Al7N8Sc in Cm, monoclinic, interstitial phosphorus (P(i)), an ordered alloy | HSE06 (remark: a lower state may be missing; the guest may have taken a host atom's site; not converged with the cell's size; a charge may not be stable; the host's gap may be too narrow; this method missed its lab check) | (−/3−) charge transition level below the CBM: 0.23 eV
interstitial H in amorphous In-La-O with an In/La atomic ratio of 5/1, mean over sites | HSE06 (remark: a learned potential made the glass; not checked against measurements; the RPA puts such levels lower in energy) | conduction band minimum minus the (+1/-1) transition level (hydride centers only at charge -1): -0.98 eV
oxygen vacancy in 3:1:2 amorphous In-Al-Zn oxide (In:Al:Zn cation ratio), mean over sites | DD-PBE0 (remark: a learned potential made the glass; not checked against measurements; some of its traps are shallow in r2SCAN, and may ionise in a larger cell) | (2+/0) charge transition level below the CBM: 0.12 eV | energy separation E_C − E_T for the +2/0 transition, each charge state having made any downhill hop: -0.06 eV | E_C − ε(+2/0), both charge states at one site: 0.32 eV
interstitial hydrogen in amorphous indium hafnium zinc oxide (In:Hf:Zn = 3:1:2), 145-atom sample no. 5 | HSE06 (remark: a learned potential made the glass; not checked against measurements; the RPA puts such levels lower in energy) | thermodynamic transition level (+1/-1) below E_C (most favorable site per charge state, only hydride configurations at q = -1): -0.62 eV | E_CBM − ε(+1/-1), each charge state in its own ground-state site: -0.19 eV
interstitial O in amorphous In-Ga-Zn oxide (In:Ga:Zn = 2:3:1), at a site where it rests at charge 0 as a peroxide ion, with O bonded to Ga at 2.09 Å, In at 2.26 Å, In at 2.42 Å, and O bonded to In at 2.18 Å, In at 2.28 Å | DD-PBE0 (remark: a learned potential made the glass; not checked against measurements, and a related check on crystals missed; one site in one model; includes a lasting rearrangement of the glass) | (0/2−) charge transition level below the CBM: 1.68 eV | (0/2−) charge transition level above the VBM: 2.16 eV